Calculated properties

Calculations on the gas-phase silylation MoOCl3 + Si2Cl6 → MoO(SiCl3)Cl2 + SiCl4 with PBE0-D3(BJ)//ωB97X-D3(BJ) (remark: not checked against measurements) yield a reaction enthalpy at 298 K of -26.6 kJ/mol.
With PW6B95-D3(BJ)//ωB97X-D3(BJ), we obtain for the gas-phase silylation reaction VCl$_{4}$ + Si$_{2}$Cl$_{6}$ → V(SiCl$_{3}$)Cl$_{3}$ + SiCl$_{4}$ (remark: not checked against measurements) a reaction enthalpy at 298 K of 13.8 kJ/mol.
With r²SCAN-D4//ωB97X-D3(BJ), we obtain for the gas-phase ligand exchange Rh(acac)(cod) + AlI3 → Rh(cod)I + Al(acac)I2 (acac: acetylacetonate, cod: 1,5-cyclooctadiene) (remark: not checked against measurements) a reaction enthalpy at 298 K of -108.2 kJ/mol.
With PBE0-D3(BJ)//ωB97X-D3(BJ), we obtain for the gas-phase oxidative addition Ir(EtCp) + SiHCl3 → IrH(SiCl3)(EtCp) (remark: the same calculation in ωB97M-V missed its lab check on transition metals' reaction enthalpies; strong spin-orbit coupling is left out; an atom bridges the metal and another atom in the product) a reaction enthalpy at 298 K of -367.1 kJ/mol.
Calculations on the gas-phase ligand exchange ZrF4 + SiCl4 → ZrClF3 + SiCl3F with ωB97M-V//ωB97X-D3(BJ) (remark: not checked against measurements) yield a reaction enthalpy at 298 K of -28.0 kJ/mol, a Gibbs energy of reaction at 100 °C and 1 bar of -36.4 kJ/mol, a Gibbs energy of reaction at 200 °C and 1 bar of -38.6 kJ/mol, a Gibbs energy of reaction at 300 °C and 1 bar of -40.7 kJ/mol and a Gibbs energy of reaction at 400 °C and 1 bar of -42.8 kJ/mol.
Calculations on the gas-phase ligand-exchange reaction SiBr$_{4}$ + SiH$_{2}$Cl$_{2}$ → SiHBr$_{3}$ + SiHBrCl$_{2}$ with r²SCAN-D4//ωB97X-D3(BJ) (remark: not checked against measurements) yield a reaction enthalpy at 298 K of -9.1 kJ/mol.
Calculations on the ligand-exchange channel of the gas-phase PtF$_{6}$ + SiH$_{3}$N(CH$_{3}$)$_{2}$ reaction leading to Pt(N(CH$_{3}$)$_{2}$)F$_{5}$ + SiH$_{3}$F with ωB97M-V//ωB97X-D3(BJ) (remark: not checked against measurements; spin-contaminated; a species has a lower, rearranged form; strong spin-orbit coupling is left out) yield a reaction enthalpy at 298 K of -407.2 kJ/mol, a Gibbs energy of reaction at 100 °C and 1 bar of -402.0 kJ/mol, a Gibbs energy of reaction at 200 °C and 1 bar of -400.7 kJ/mol, a Gibbs energy of reaction at 300 °C and 1 bar of -399.5 kJ/mol and a Gibbs energy of reaction at 400 °C and 1 bar of -398.3 kJ/mol.
With ωB97M-V//ωB97X-D3(BJ), we obtain for the protolytic elimination of HI from Ti(CH$_{3}$O)I$_{3}$ + CH$_{3}$OH to form Ti(CH$_{3}$O)$_{2}$I$_{2}$ in the gas phase (remark: this method missed its lab check on transition metals' reaction enthalpies) a reaction enthalpy at 298 K of -20.1 kJ/mol, a Gibbs energy of reaction at 100 °C and 1 bar of -19.2 kJ/mol, a Gibbs energy of reaction at 200 °C and 1 bar of -18.8 kJ/mol, a Gibbs energy of reaction at 300 °C and 1 bar of -18.4 kJ/mol and a Gibbs energy of reaction at 400 °C and 1 bar of -18.0 kJ/mol.
Calculations on the gas-phase abstraction Ru(PhEt)(chd) + F → Ru(cyclo[CH2CHCHCHCHCH])(PhEt) + HF (PhEt: ethylbenzene, chd: 1,3-cyclohexadiene) with ωB97M-V//ωB97X-D3(BJ) (remark: this method missed its lab check on transition metals' reaction enthalpies) yield a reaction enthalpy at 298 K of -205.8 kJ/mol, a Gibbs energy of reaction at 100 °C and 1 bar of -216.2 kJ/mol, a Gibbs energy of reaction at 200 °C and 1 bar of -219.1 kJ/mol, a Gibbs energy of reaction at 300 °C and 1 bar of -222.1 kJ/mol and a Gibbs energy of reaction at 400 °C and 1 bar of -225.1 kJ/mol.
Calculations on the gas-phase ligand-exchange reaction MoO(CH$_{3}$)Cl$_{3}$ + Al(CH$_{3}$)$_{3}$ → MoO(CH$_{3}$)$_{2}$Cl$_{2}$ + Al(CH$_{3}$)$_{2}$Cl with ωB97M-V//ωB97X-D3(BJ) (remark: not checked against measurements) yield a reaction enthalpy at 298 K of -79.7 kJ/mol, a Gibbs energy of reaction at 100 °C and 1 bar of -81.3 kJ/mol, a Gibbs energy of reaction at 200 °C and 1 bar of -81.9 kJ/mol, a Gibbs energy of reaction at 300 °C and 1 bar of -82.5 kJ/mol and a Gibbs energy of reaction at 400 °C and 1 bar of -83.1 kJ/mol.
Calculations on the protolytic elimination of CH$_{3}$CHCH$_{2}$ from Rh(CH$_{2}$CHCH$_{2}$)(CO)$_{2}$ + PH$_{3}$ to form Rh(PH$_{2}$)(CO)$_{2}$ in the gas phase with r²SCAN-D4//ωB97X-D3(BJ) (remark: the same calculation in ωB97M-V missed its lab check on transition metals' reaction enthalpies) yield a reaction enthalpy at 298 K of 67.3 kJ/mol.
With PW6B95-D3(BJ)//ωB97X-D3(BJ), we obtain for the protolytic elimination of CH$_{4}$ from Si(CH$_{3}$)$_{2}$(NH$_{2}$)$_{2}$ + NH$_{3}$ to form Si(CH$_{3}$)(NH$_{2}$)$_{3}$ in the gas phase a reaction enthalpy at 298 K of -70.9 kJ/mol.
With r²SCAN-D4//ωB97X-D3(BJ), we obtain for the gas-phase ligand-exchange reaction TiF$_{4}$ + BBr$_{3}$ → TiBrF$_{3}$ + BBr$_{2}$F (remark: not checked against measurements) a reaction enthalpy at 298 K of -43.1 kJ/mol.
Calculations on the gas-phase ligand-exchange reaction Ga(CH$_{3}$)$_{3}$ + BBr$_{3}$ → Ga(CH$_{3}$)$_{2}$Br + BBr$_{2}$CH$_{3}$ with PW6B95-D3(BJ)//ωB97X-D3(BJ) (remark: not checked against measurements) yield a reaction enthalpy at 298 K of -113.0 kJ/mol.
With ωB97M-V//ωB97X-D3(BJ), we obtain for the gas-phase ligand-exchange reaction MoH$_{2}$(O)Cl$_{2}$ + SiH$_{4}$ → MoH$_{3}$(O)Cl + SiH$_{3}$Cl (remark: not checked against measurements) a reaction enthalpy at 298 K of -4.4 kJ/mol, a Gibbs energy of reaction at 100 °C and 1 bar of -10.2 kJ/mol, a Gibbs energy of reaction at 200 °C and 1 bar of -11.9 kJ/mol, a Gibbs energy of reaction at 300 °C and 1 bar of -13.5 kJ/mol and a Gibbs energy of reaction at 400 °C and 1 bar of -15.2 kJ/mol.
With PW6B95-D3(BJ)//ωB97X-D3(BJ), we obtain for the gas-phase silylation SiH(N(CH3)2)3 + Si2H6 → CH3N(CH3)SiH(SiH3)N(CH3)CH3 + SiH3N(CH3)2 (remark: not checked against measurements) a reaction enthalpy at 298 K of 31.9 kJ/mol.
Calculations on the protolytic elimination of HF from GaF$_{3}$ + CH$_{3}$CH$_{2}$OH to form Ga(CH$_{3}$CH$_{2}$O)F$_{2}$ in the gas phase with PW6B95-D3(BJ)//ωB97X-D3(BJ) yield a reaction enthalpy at 298 K of 14.9 kJ/mol.
With CCSD(T)//ωB97X-D3(BJ), we obtain for the gas-phase ligand exchange AlF3 + Ga(CH3)3 → Al(CH3)F2 + Ga(CH3)2F (remark: not checked against measurements) a reaction enthalpy at 298 K of 43.7 kJ/mol.
Calculations on the protolytic elimination of HF from AlF$_{3}$ + CH$_{3}$CH$_{2}$OH to form Al(CH$_{3}$CH$_{2}$O)F$_{2}$ in the gas phase with r²SCAN-D4//ωB97X-D3(BJ) yield a reaction enthalpy at 298 K of 41.2 kJ/mol.
With CCSD(T)//ωB97X-D3(BJ), we obtain for the protolytic elimination of H$_{2}$ from RhH(CO)$_{4}$ + PH$_{3}$ to form Rh(PH$_{2}$)(CO)$_{4}$ in the gas phase (remark: the same calculation in ωB97M-V missed its lab check on transition metals' reaction enthalpies) a reaction enthalpy at 298 K of 2.6 kJ/mol.
With CCSD(T)//ωB97X-D3(BJ), we obtain for the gas-phase ligand exchange AlH(CH3CH(CH3)O)(CH3) + BH3 → AlH2(CH3CH(CH3)O) + BH2CH3 (remark: not checked against measurements) a reaction enthalpy at 298 K of -6.1 kJ/mol.
Calculations on the gas-phase ligand-exchange reaction GaF$_{3}$ + GeH$_{4}$ → GaHF$_{2}$ + GeH$_{3}$F with r²SCAN-D4//ωB97X-D3(BJ) (remark: not checked against measurements) yield a reaction enthalpy at 298 K of 0.9 kJ/mol.
Calculations on gas-phase abstraction from Ti(CH$_{3}$)Cl$_{3}$ by CH$_{3}$ to form Ti(CH$_{2}$)Cl$_{3}$ and CH$_{4}$ with r²SCAN-D4//ωB97X-D3(BJ) (remark: the same calculation in ωB97M-V missed its lab check on transition metals' reaction enthalpies) yield a reaction enthalpy at 298 K of -21.9 kJ/mol.
With PW6B95-D3(BJ)//ωB97X-D3(BJ), we obtain for the abstraction reaction CH$_{3}$ + Sc(N(CH$_{3}$)$_{2}$)3 → Sc(CH$_{3}$NCH$_{2}$)(N(CH$_{3}$)$_{2}$)2 + CH$_{4}$ (gas phase) (remark: the same calculation in ωB97M-V missed its lab check on transition metals' reaction enthalpies) a reaction enthalpy at 298 K of -108.0 kJ/mol.